{"formula": "amorphous Si3N4 with 4.3 NH2 and 4.3 NH per nm² versus amorphous SiO2 with 4.1 OH per nm²", "case": "initial uptake of MoCl5 after the inhibitor acetylacetone (enol) (100 Pa; a layer with a one-molecule gap in each cell wherever it stays), precursor at 10 Pa", "xc": "transition-state theory on rev-vdW-DF2//r2SCAN+rVV10 (no better than guessing on published processes)", "remark": "this method missed its lab check on sticking probabilities; first steps on ideal surfaces, not a film's selectivity; one patch of a glass that a learned potential made; the slab has a lower form; this approach missed its lab check on selectivity; uptake on Si3N4 may be too high; uptake on SiO2 may be too low", "log10 of the uptake rate ratio of Si₃N₄ to SiO₂ at 250 °C": 2.0, "log10 of the uptake rate ratio of Si₃N₄ to SiO₂ at 400 °C": 2.0}